Simulation summary

With r²SCAN, we obtain for chalcopyrite AlGaN2 (carriers: holes, per-atom: 0.1) a superconducting temperature with 0.1 holes per atom in r2SCAN of 0.1 K, a superconducting temperature by anisotropic theory with 0.1 holes per atom in r2SCAN of 0.1 K, an electron-phonon coupling λ with 0.1 holes per atom in r2SCAN of 0.29 and a logarithmic mean energy of the phonons that couple with 0.1 holes per atom in r2SCAN of 38.6 meV.

With r²SCAN, we obtain for rhombohedral B3AsSe2 [R3m] (carriers: holes, per-atom: 0.1) a superconducting temperature with 0.1 holes per atom in r2SCAN of 5.2 K, a superconducting temperature by anisotropic theory with 0.1 holes per atom in r2SCAN of 5.8 K, an electron-phonon coupling λ with 0.1 holes per atom in r2SCAN of 0.53 and a logarithmic mean energy of the phonons that couple with 0.1 holes per atom in r2SCAN of 37.4 meV.

With r²SCAN, we obtain for rhombohedral SnHgAgBa4Sb [R3m] (carriers: holes, per-atom: 0.1) a superconducting temperature with 0.1 holes per atom in r2SCAN of 0.4 K, a superconducting temperature by anisotropic theory with 0.1 holes per atom in r2SCAN of 0.4 K, an electron-phonon coupling λ with 0.1 holes per atom in r2SCAN of 0.45 and a logarithmic mean energy of the phonons that couple with 0.1 holes per atom in r2SCAN of 4.9 meV.

With r²SCAN, we obtain for trigonal Be4Li2CN2 [P-3m1] (carriers: holes, per-atom: 0.1) a superconducting temperature with 0.1 holes per atom in r2SCAN of 2.1 K, a superconducting temperature by anisotropic theory with 0.1 holes per atom in r2SCAN of 2.2 K, an electron-phonon coupling λ with 0.1 holes per atom in r2SCAN of 0.38 and a logarithmic mean energy of the phonons that couple with 0.1 holes per atom in r2SCAN of 66.8 meV.

Calculations on tetragonal AlZn2AgSe4 [I-4] (carriers: holes, per-atom: 0.1) with r²SCAN yield a superconducting temperature with 0.1 holes per atom in r2SCAN of 0.5 K, a superconducting temperature by anisotropic theory with 0.1 holes per atom in r2SCAN of 0.5 K, an electron-phonon coupling λ with 0.1 holes per atom in r2SCAN of 0.44 and a logarithmic mean energy of the phonons that couple with 0.1 holes per atom in r2SCAN of 7.7 meV.

Calculations on hexagonal LiNaB2C2 [P63/mmc] (carriers: holes, per-atom: 0.1) with r²SCAN yield a superconducting temperature with 0.1 holes per atom in r2SCAN of 51.2 K, a superconducting temperature by anisotropic theory with 0.1 holes per atom in r2SCAN of 97.4 K, an electron-phonon coupling λ with 0.1 holes per atom in r2SCAN of 1.03 and a logarithmic mean energy of the phonons that couple with 0.1 holes per atom in r2SCAN of 58.2 meV.

With r²SCAN, we obtain for trigonal Mg2GeS3 [P-3m1] (carriers: holes, per-atom: 0.1) a superconducting temperature with 0.1 holes per atom in r2SCAN of 17.6 K, a superconducting temperature by anisotropic theory with 0.1 holes per atom in r2SCAN of 17.9 K, an electron-phonon coupling λ with 0.1 holes per atom in r2SCAN of 1.33 and a logarithmic mean energy of the phonons that couple with 0.1 holes per atom in r2SCAN of 14.2 meV.

Calculations on hexagonal ScHSe [P-6m2] (carriers: holes, per-atom: 0.1) with r²SCAN yield a superconducting temperature with 0.1 holes per atom in r2SCAN of 13.5 K, a superconducting temperature by anisotropic theory with 0.1 holes per atom in r2SCAN of 14.3 K, an electron-phonon coupling λ with 0.1 holes per atom in r2SCAN of 0.79 and a logarithmic mean energy of the phonons that couple with 0.1 holes per atom in r2SCAN of 27.9 meV.

With r²SCAN, we obtain for Ca6BiSbN2 [Fm-3m] (carriers: holes, per-atom: 0.1) a superconducting temperature with 0.1 holes per atom in r2SCAN of 0.0 K, a superconducting temperature by anisotropic theory with 0.1 holes per atom in r2SCAN of 0.0 K, an electron-phonon coupling λ with 0.1 holes per atom in r2SCAN of 0.17 and a logarithmic mean energy of the phonons that couple with 0.1 holes per atom in r2SCAN of 23.2 meV.

Calculations on triclinic Te2Se4 [P-1] (carriers: holes, per-atom: 0.1) with r²SCAN yield a superconducting temperature with 0.1 holes per atom in r2SCAN of 8.0 K, a superconducting temperature by anisotropic theory with 0.1 holes per atom in r2SCAN of 7.7 K, an electron-phonon coupling λ with 0.1 holes per atom in r2SCAN of 1.61 and a logarithmic mean energy of the phonons that couple with 0.1 holes per atom in r2SCAN of 4.9 meV.

Calculations on rhombohedral Te3Se3 [R3] (carriers: holes, per-atom: 0.1) with r²SCAN yield a superconducting temperature with 0.1 holes per atom in r2SCAN of 12.7 K, a superconducting temperature by anisotropic theory with 0.1 holes per atom in r2SCAN of 12.8 K, an electron-phonon coupling λ with 0.1 holes per atom in r2SCAN of 2.18 and a logarithmic mean energy of the phonons that couple with 0.1 holes per atom in r2SCAN of 5.9 meV.

With r²SCAN, we obtain for tetragonal AlCuTe2 [I-42d] (carriers: holes, per-atom: 0.1) a superconducting temperature with 0.1 holes per atom in r2SCAN of 0.0 K, a superconducting temperature by anisotropic theory with 0.1 holes per atom in r2SCAN of 0.0 K, an electron-phonon coupling λ with 0.1 holes per atom in r2SCAN of 0.22 and a logarithmic mean energy of the phonons that couple with 0.1 holes per atom in r2SCAN of 10.4 meV.

Calculations on hexagonal Mg6Ca3Si5 [P63/m] (carriers: holes, per-atom: 0.1) with r²SCAN yield a superconducting temperature with 0.1 holes per atom in r2SCAN of 9.4 K, a superconducting temperature by anisotropic theory with 0.1 holes per atom in r2SCAN of 10.5 K, an electron-phonon coupling λ with 0.1 holes per atom in r2SCAN of 0.91 and a logarithmic mean energy of the phonons that couple with 0.1 holes per atom in r2SCAN of 14.1 meV.

Calculations on rhombohedral AsP7 [R3] (carriers: holes, per-atom: 0.1) with r²SCAN yield a superconducting temperature with 0.1 holes per atom in r2SCAN of 15.1 K, a superconducting temperature by anisotropic theory with 0.1 holes per atom in r2SCAN of 15.6 K, an electron-phonon coupling λ with 0.1 holes per atom in r2SCAN of 1.22 and a logarithmic mean energy of the phonons that couple with 0.1 holes per atom in r2SCAN of 13.3 meV.

With r²SCAN, we obtain for RuAsSe [P21] (carriers: holes, per-atom: 0.1) a superconducting temperature with 0.1 holes per atom in r2SCAN of 11.9 K, a superconducting temperature by anisotropic theory with 0.1 holes per atom in r2SCAN of 12.6 K, an electron-phonon coupling λ with 0.1 holes per atom in r2SCAN of 0.93 and a logarithmic mean energy of the phonons that couple with 0.1 holes per atom in r2SCAN of 16.5 meV.

With r²SCAN, we obtain for trigonal SnSe2 [P-3m1] (carriers: holes, per-atom: 0.1) a superconducting temperature with 0.1 holes per atom in r2SCAN of 0.4 K, a superconducting temperature by anisotropic theory with 0.1 holes per atom in r2SCAN of 0.4 K, an electron-phonon coupling λ with 0.1 holes per atom in r2SCAN of 0.45 and a logarithmic mean energy of the phonons that couple with 0.1 holes per atom in r2SCAN of 6.0 meV.

Calculations on orthorhombic HfZnCdS4 [Imma] (carriers: holes, per-atom: 0.1) with r²SCAN yield a superconducting temperature with 0.1 holes per atom in r2SCAN of 0.5 K, a superconducting temperature by anisotropic theory with 0.1 holes per atom in r2SCAN of 0.7 K, an electron-phonon coupling λ with 0.1 holes per atom in r2SCAN of 0.40 and a logarithmic mean energy of the phonons that couple with 0.1 holes per atom in r2SCAN of 12.1 meV.

With r²SCAN, we obtain for tetragonal AlCuSi2P4 [I-4] (carriers: holes, per-atom: 0.1) a superconducting temperature with 0.1 holes per atom in r2SCAN of 1.7 K, a superconducting temperature by anisotropic theory with 0.1 holes per atom in r2SCAN of 1.8 K, an electron-phonon coupling λ with 0.1 holes per atom in r2SCAN of 0.47 and a logarithmic mean energy of the phonons that couple with 0.1 holes per atom in r2SCAN of 19.6 meV.

With r²SCAN, we obtain for trigonal MgSi4C4 [P-3m1] (carriers: holes, per-atom: 0.1) a superconducting temperature with 0.1 holes per atom in r2SCAN of 0.8 K, a superconducting temperature by anisotropic theory with 0.1 holes per atom in r2SCAN of 0.9 K, an electron-phonon coupling λ with 0.1 holes per atom in r2SCAN of 0.35 and a logarithmic mean energy of the phonons that couple with 0.1 holes per atom in r2SCAN of 41.3 meV.

With r²SCAN, we obtain for tetragonal Si7Se2 [I-4m2] (carriers: holes, per-atom: 0.1) a superconducting temperature with 0.1 holes per atom in r2SCAN of 0.0 K, a superconducting temperature by anisotropic theory with 0.1 holes per atom in r2SCAN of 0.0 K, an electron-phonon coupling λ with 0.1 holes per atom in r2SCAN of 0.22 and a logarithmic mean energy of the phonons that couple with 0.1 holes per atom in r2SCAN of 11.4 meV.

With r²SCAN, we obtain for tetragonal ZnCdMg2S4 [I-42m] (carriers: holes, per-atom: 0.1) a superconducting temperature with 0.1 holes per atom in r2SCAN of 0.0 K, a superconducting temperature by anisotropic theory with 0.1 holes per atom in r2SCAN of 0.0 K, an electron-phonon coupling λ with 0.1 holes per atom in r2SCAN of 0.32 and a logarithmic mean energy of the phonons that couple with 0.1 holes per atom in r2SCAN of 10.9 meV.

With r²SCAN, we obtain for LiBaAgSiTe4 [I-4] (carriers: holes, per-atom: 0.1) a superconducting temperature with 0.1 holes per atom in r2SCAN of 2.2 K, a superconducting temperature by anisotropic theory with 0.1 holes per atom in r2SCAN of 2.5 K, an electron-phonon coupling λ with 0.1 holes per atom in r2SCAN of 0.68 and a logarithmic mean energy of the phonons that couple with 0.1 holes per atom in r2SCAN of 7.0 meV.

Calculations on rhombohedral IrInNa2S4 [R-3m] (carriers: holes, per-atom: 0.1) with r²SCAN yield a superconducting temperature with 0.1 holes per atom in r2SCAN of 20.3 K, a superconducting temperature by anisotropic theory with 0.1 holes per atom in r2SCAN of 28.8 K, an electron-phonon coupling λ with 0.1 holes per atom in r2SCAN of 1.22 and a logarithmic mean energy of the phonons that couple with 0.1 holes per atom in r2SCAN of 18.0 meV.

Calculations on zinc-blende BP [F-43m] (carriers: holes, per-atom: 0.1) with r²SCAN yield a superconducting temperature with 0.1 holes per atom in r2SCAN of 2.9 K, a superconducting temperature by anisotropic theory with 0.1 holes per atom in r2SCAN of 3.0 K, an electron-phonon coupling λ with 0.1 holes per atom in r2SCAN of 0.41 and a logarithmic mean energy of the phonons that couple with 0.1 holes per atom in r2SCAN of 60.9 meV.